Formula, Case, Theory, Remark, Result
zincblende AsGa, "Te_{As}-C_{As}, charge 0, Cs symmetry, local vibrational mode: the highest of 3, mainly a stretch of Ga-C", RPBE at r²SCAN's lattice, -, harmonic wavenumber for a supercell of 64 lattice sites with single-k-point sampling 577 cm⁻¹
"hydroxylated monoclinic HfO2(-111), with 2.3 terminal OH and 2.3 bridging OH per nm²", "band of the Si-Cl stretch of Cl bonded to Si (mixed with the skeletal bend at Si bonded to three Cl and two O; one mode per cell) at the reacting site after the step O-H* + SiCl4 → O-SiCl3* + HCl, 1.3 nm² cell", r²SCAN+rVV10, such values missed their lab check in r2SCAN+rVV10; the product may have lower forms, ω_harm 503 cm⁻¹; ω_harm (D in place of H) 503 cm⁻¹
Ge(100)-(2×1) surface made up of H–Ge–Ge–SH dimers with all SH groups on one side of the row, "band of the S-H stretch of SH bonded to Ge (mixed with the S-H stretch of weakly hydrogen-bonded SH bonded to Ge; 2 modes per cell) at the reacting site before the step S-H* + Hf(NMe2)4 → S-Hf(NMe2)3* + HNMe2, A_cell = 1.3 nm²", PBEsol, -, intensity-weighted mean harmonic frequency 2535 cm⁻¹
(101)-oriented alpha-cristobalite SiO2 with 4.9 Q3 Si-OH surface sites per nm², "band of the Si-O stretch of O bonded to B and Si (mixed with the bend of OH bonded to Si; motion of the slab's own bonds; one mode per cell) at the reacting site after the step O-H* + BCl3 → O-BCl2* + HCl, A_cell = 1.6 nm²", rev-vdW-DF2, such values missed their lab check in r2SCAN+rVV10; the product may have lower forms, ω_harm 870 cm⁻¹